Simulation summary

DFT-PBEsol predicts that zinc blende Ga0.75Sc0.25N with In on 2.08% of the cation sites (stress-free, one quasi-random Ga35Sc12InN48 cell) (remark: not checked against measurements) has a unit-cell parameter a of 4.596 Å.
DFT-PBEsol gives polar orthorhombic (Pca21) ZrO2 with Sc on 6.25% of the cation sites, compensating vacancies on 1.56% of the O sites and uncompensated vacancies on 1.56% of the O sites (stress-free, one quasi-random Zr30Sc2O62 cell) (remark: not checked against measurements) a unit-cell parameter a of 5.241 Å, a b-axis lattice parameter of 5.046 Å and a lattice constant c of 5.074 Å.
r2SCAN+rVV10 predicts that bulk rutile IrO2 (stress-free) (remark: not checked against measurements) has a lattice constant a of 4.493 Å and a lattice constant c of 3.176 Å.
r2SCAN+rVV10 gives Sr4Ti3O10 in the Ruddlesden-Popper structure with 1 substitutional Sn on the Ti sublattice per 2-formula-unit cell (stress-free, space group C2/m, the ideal Ruddlesden-Popper cell's axes a ≤ b) (remark: not checked against measurements) a cell parameter a of 3.906 Å, a unit cell parameter b of 3.906 Å, a lattice parameter c of 28.327 Å, a V/f.u. of 216.08 Å³ and an average bond angle at anions shared by neighboring octahedra of 173.8 degrees.
DFT-PBEsol predicts that cubic zinc-blende GaN with 16.7% of the cations substituted by Be and 16.7% by Sn (stress-free, one quasi-random Ga32Be8Sn8N48 cell) (remark: not checked against measurements) has a unit-cell parameter a of 4.487 Å.
DFT (LDA) gives wz-AlN:Li,Hf with 4.17% Li and 8.33% Hf as percentages of all cation sites (stress-free, one quasi-random Al42Hf4Li2N48 cell) (remark: not checked against measurements) a unit-cell parameter a of 3.135 Å and a lattice constant c of 4.962 Å.
DFT (r2SCAN) gives Pt5AgP in P4/mmm (remark: the lattice has imaginary phonons at 295 K in one or more functionals) an a-axis lattice constant of 3.917 Å and a lattice parameter c of 7.076 Å.
DFT (r2SCAN) predicts that wurtzite GaN doped with 33.3% In on the cation sites ((0001) film at 0% biaxial strain, one quasi-random Ga32In16N48 cell) (remark: not checked against measurements) has a unit-cell parameter a of 3.304 Å and a lattice constant c of 5.361 Å.
DFT-PBEsol gives rutile TiO2 with 1 Sr for Ti and 1 O vacancy in 8 formula units (lowest arrangement found, stress-free, space group Cm, the ideal rutile cell's axes a ≤ b) (remark: not checked against measurements) a cell parameter a of 4.945 Å, a unit cell parameter b of 4.945 Å, a lattice parameter c of 2.988 Å, a V/f.u. of 35.92 Å³ and a maximum deviation from 90° of the angles between lattice vectors of 10.4 degrees.
DFT (r2SCAN) predicts that Lu-doped layered hexagonal AlN (4.17% of cation sites, layers held flat) (stress-free, one quasi-random Al46Lu2N48 cell) (remark: not checked against measurements) has a unit-cell parameter a of 3.318 Å and a lattice constant c of 4.180 Å.
DFT-PBEsol predicts that perovskite SrHfO3 with 1 Y_Hf and 1 Ta_Hf substitutions in 8 formula units (lowest arrangement found, stress-free, space group P-1, pseudocubic axes a ≤ b ≤ c) (remark: not checked against measurements) has a cell parameter a of 4.075 Å, a unit cell parameter b of 4.082 Å, a lattice parameter c of 4.088 Å, a V/f.u. of 68.00 Å³, an average bond angle at anions shared by neighboring octahedra of 155.6 degrees and a maximum deviation from 90° of the angles between lattice vectors of 0.5 degrees.
DFT (r2SCAN) gives zinc blende AlN with Dy on 8.33% of the cation sites (stress-free, one quasi-random Al44Dy4N48 cell) (remark: not checked against measurements) a unit-cell parameter a of 4.444 Å.
r2SCAN+rVV10 predicts that anatase TiO2 with 2 Sc for Ti and 1 W for Ti in 8 formula units (lowest arrangement found, stress-free, space group Cm, the ideal anatase cell's axes a ≤ b) (remark: not checked against measurements) has a cell parameter a of 3.823 Å, a unit cell parameter b of 3.830 Å, a lattice parameter c of 9.776 Å, a V/f.u. of 35.78 Å³ and a maximum deviation from 90° of the angles between lattice vectors of 0.2 degrees.
DFT-PBEsol predicts that Ca-doped zincblende Al0.67Sc0.33N (12.5% cation substitution) with charge-compensating vacancies on 4.17% of the N sites (stress-free, one quasi-random Al26Sc16Ca6N46 cell) (remark: not checked against measurements) has a unit-cell parameter a of 4.633 Å.
DFT (r2SCAN) gives Ca2Pd2Ag in Immm (axes a < b < c) an a-axis lattice constant of 4.483 Å, a unit-cell parameter b of 5.781 Å and a lattice parameter c of 8.412 Å.
DFT-PBEsol predicts that ZrNi2Al5 in I4/mmm has an a-axis lattice constant of 3.9874 Å and a lattice parameter c of 14.4581 Å. Experimentally, it has a = 4.023 Å (tetragonal).
r2SCAN+rVV10 predicts that anatase-type TiO2 containing 2 interstitial H and 2 Ti-site In for every 8 formula units (lowest arrangement found, stress-free, space group P1, the ideal anatase cell's axes a ≤ b) (remark: not checked against measurements) has a cell parameter a of 3.781 Å, a unit cell parameter b of 3.799 Å, a lattice parameter c of 10.196 Å, a V/f.u. of 36.61 Å³ and a maximum deviation from 90° of the angles between lattice vectors of 1.3 degrees.
DFT (r2SCAN) predicts that the polar Pca2₁ phase of HfO2 doped with N on 3.12% of anion sites and compensated by vacancies on 1.56% of O sites ((111) film at +2% biaxial strain, Hf32O61N2 cell) (remark: not checked against measurements) has a unit-cell parameter a of 5.302 Å, a b-axis lattice parameter of 5.075 Å and a lattice constant c of 5.104 Å.
r2SCAN+rVV10 gives Lu-doped layered hexagonal GaN (16.7% of cation sites, layers held flat) (clamped to the wurtzite phase's (0001) plane at +3% biaxial strain, one quasi-random Ga40Lu8N48 cell) (remark: not checked against measurements) a unit-cell parameter a of 3.363 Å and a lattice constant c of 4.769 Å.
DFT (LDA) predicts that TiO2:Al,H (rutile, 1 Al_Ti + 1 H_i in 8 f.u.) (lowest arrangement found, (110) film clamped to the lattice of MoO2, space group P1, the ideal rutile cell's axes a ≤ b) (remark: not checked against measurements) has a cell parameter a of 4.643 Å, a unit cell parameter b of 4.766 Å, a lattice parameter c of 2.758 Å, a V/f.u. of 30.49 Å³ and a maximum deviation from 90° of the angles between lattice vectors of 2.0 degrees.
DFT (r2SCAN) predicts that hexagonal rhenium diboride in P6_3/mmc has an a-axis lattice constant of 2.903 Å and a lattice parameter c of 7.460 Å. When it is measured, a = 2.9, c = 7.478 Å (hexagonal, powder).
DFT (LDA) predicts that rock salt AlN with Zn on 6.25% of the cation sites and compensating vacancies on 2.08% of the N sites (stress-free, one quasi-random Al45Zn3N47 cell) (remark: not checked against measurements) has a unit-cell parameter a of 4.030 Å.
DFT (r2SCAN) predicts that layer-ordered wurtzite AlN with Sc on 25% of cation sites, all in every second (0001) cation layer (stress-free, Al36Sc12N48 cell) has a unit-cell parameter a of 3.216 Å and a lattice constant c of 5.056 Å.
DFT (r2SCAN) predicts that wurtzite GaN doped with 33.3% Gd on the cation sites ((0001) film at -3% biaxial strain, one quasi-random Ga32Gd16N48 cell) (remark: not checked against measurements) has a unit-cell parameter a of 3.311 Å and a lattice constant c of 5.532 Å.